{"compound": "monoclinic WMo₂", "space_group": "C2/m", "system": "Pb_Mo center (next to 4 Mo and 4 W), doped with 6.25% lead", "method": "r2SCAN meta-GGA", "lattice constant a [Å]": 9.548, "lattice constant b [Å]": 4.490, "lattice constant c [Å]": 5.499, "mean distance from the doped site to its 8 nearest neighbours [Å]": 2.831, "change in volume per atom [%]": 1.764}